* LiAuO in Fddd, -2.25% uniaxial strain along [100], other dimensions held: GGA-PBE average distance from each atom to its closest neighbor 1.986 Å, distance from gold to the closest atom in its first coordination shell 2.086 Å, longest Au–neighbour distance in the first coordination sphere 2.086 Å
* trigonal VNb<sub>2</sub>CN<sub>2</sub> in P3m1, no. 156: r²SCAN atomic volume 10.2 A^3/atom